Calculations on Co2Ni2Al3In [I4mm] with revPBE (remark: doubtful: it includes the strain energy of another functional's geometry) yield an energy of mixing from CoNiIn2 and CoNiAl2 in the P4/mmm structure of 53.77 meV/atom.
Calculations on CoNiAlIn [I4/mmm] with RPBE (remark: doubtful: it includes the strain energy of another functional's geometry) yield an energy of mixing from CoNiIn2 and CoNiAl2 in the P4/mmm structure of 84.35 meV/atom.